compound  symmetry  case  functional  remark  ionization energy [eV]
SrO₂(100) surface  Cmcm  film thickness 10.3 Å  HSE06  -  5.04
K₂CdSnS₄(100) surface  C2  film thickness 7.1 Å  HSE06  -  6.23
BiRhBr₆  -  V_Rh⁰ center in a sheet, supercell size: 32 atoms  r2SCAN  -  6.91
CaHgBr2  R-3m  (11-20) surface, 6.2 Å film  PBEsol  -  5.43
HfSn₂S₄Se₂  C2/m  2D sheet, 2L  optB86b-vdW  -  6.14
Cs2RbAsF6  Fm-3m  (110) surface, 13.3 Å film  PBEsol  -  5.05
InAlTe3  Cc  (010) surface, 12.9 Å film  N12-SX  -  5.27
RuBiSb(010) surface  P2₁/c  film thickness 13.6 Å  HSE06  -  4.72
Al₂CS(110) surface  I-42d  film thickness 5.3 Å  HSE06  -  5.61
ZnWO4  P21/c  (010) surface, 11.7 Å film  r²SCAN+SOC  -  7.61
In₂Ga₃N₃As₂(010) surface  Cm  film thickness 3.6 Å  HISS  -  6.07
Bi2Sb4S3Te6  Cm  sheet, 2 layers  r²SCAN+D3(BJ)  doubtful  5.16
Pb₂CdSe₃(10-10) surface  P-3m1  film thickness 3.6 Å  r2SCAN  -  4.63
C₂N₂H₅Cl  Cmc2₁  2D sheet, 2L  TASK  doubtful  7.90
Ni₂Se₃S  -  2D sheet  HISS  -  5.62
Pb₃S₂Se(100) surface  Immm  film thickness 8.4 Å  r2SCAN  -  4.75
Sr₂MnTeO₆(100) surface  I4/m  film thickness 11.2 Å  HISS  not the ground state  6.73
GeSiO4  Pc  (010) surface, 14.2 Å film  HSE06@PBE  -  9.37
CuPdBiSe3  P212121  (001) surface, 6.7 Å film  HSE06  -  5.69
Al₅PAsSb₃(010) surface  Imm2  film thickness 4.2 Å  HSE12  -  5.48
KZnP(11-20) surface  P-6m2  film thickness 12.1 Å  r2SCAN  -  3.76
PbCdSn₂Te₄(010) surface  C2/m  film thickness 4.4 Å  r2SCAN  -  4.90
KTlAu₂Te₂(11-20) surface  P-3m1  film thickness 9.3 Å  MS0  -  4.56
KAuBr3  C2/m  (100) surface, 5.4 Å film  PBEsol  -  5.28
Cu₂HfS₂Se(001) surface  C2/m  film thickness 13.3 Å  r²SCAN+rVV10  -  4.63
BaMgS2  Pmmn  (010) surface, 12.5 Å film  WC  -  4.59
Si(010) surface  P2₁/m  11.5 Å slab, dangling bonds saturated with H  revTPSS  -  4.91
RbK2H2F  I4/mmm  (001) surface, 8.4 Å film  HSE06  -  4.66
Ba2MgS2I2  I4/mmm  (100) surface, 5.0 Å film  PBEsol  -  5.50
SrRuFeO₆(11-20) surface  P312  film thickness 7.6 Å  PBEsol  doubtful  5.92
GeSi₃(110) surface  I-42d  7.8 Å slab, dangling bonds saturated with H  PBEsol  -  4.63
InRhF₆  C2/m  2D sheet, 3L  LDA  -  7.33